Computed values

Within RPBE//rev-vdW-DF2, the CH₃C(O)NCH + O → CH₃C(O)NC + OH reaction with all species adsorbed on Ru(0001) (remark: not checked against measurements) is found to have a surface reaction energy ΔE, each adsorbate in its own cell of 0.23 eV. the N₂H₄ + I → NH₂NH + HI reaction with all species adsorbed on Mo(111) was studied in optB88-vdW//rev-vdW-DF2 (remark: not checked against measurements), where its surface reaction energy ΔE, each adsorbate in its own cell equals 1.31 eV. Within r2SCAN+rVV10, the reaction O-[C4H12NSi]* + Hf(NEtMe)4 → O-Hf(NEtMe)3* + [C4H12NSi]NEtMe (Hf(NEtMe)4 = tetrakis(ethylmethylamido)hafnium) at a full inhibitor layer of bis(dimethylamino)dimethylsilane (bound by SiMe2(NMe2)2 + H* → SiC4H12N* + C2H7N; 2.1 per nm²) on amorphous SiO2 with 4.1 OH per nm² (1.45 nm² cell) (remark: not checked against measurements; one patch of a glass that a learned potential made; the separated products may be too high; the slab has a lower form) is found to have a reaction energy between isolated reactants and isolated products of -0.14 eV. Within rev-vdW-DF2, the reaction tmm* → CH2C(CH)CH2* + H* on N-terminated ε-TaN(10-11) (tmm: trimethylenemethane) (remark: not checked against measurements) is found to have a surface reaction energy ΔE, each adsorbate in its own cell of -0.26 eV.